Simulation summary

Crystal	Case	Functional	Remark	Result
OH-terminated amorphous SiO<sub>2</sub> (4.1 OH nm⁻²)	Ti atom (bonded to 4 I, and to 2 O of the surface) of intact adsorbed TiI4, surface concentration Γ = 0.69 nm⁻²	r2SCAN+rVV10	one small patch, and a learned potential made the glass; the surface is metastable, as it has a lower form	shortest bond length Ti-I 2.57 Å; longest bond length Ti-I 2.72 Å; shortest bond length Ti-O (to the surface) 2.21 Å; longest bond length Ti-O (to the surface) 2.26 Å; height above the adsorbate-free surface's top heavy atom 0.9 Å
bare (0001)-oriented ruthenium surface	Ti atom (in I3Ti; bonded to 3 I, and to 3 Ru of the surface) of reacted TiI4 (split into I3Ti (on Ru) and I (on Ru)), surface concentration Γ = 0.99 nm⁻²	r2SCAN+rVV10	other products may be lower	shortest bond length Ti-I 2.87 Å; longest bond length Ti-I 3.08 Å; shortest bond length Ti-Ru (to the surface) 2.38 Å; longest bond length Ti-Ru (to the surface) 2.44 Å; height above the adsorbate-free surface's top heavy atom 1.8 Å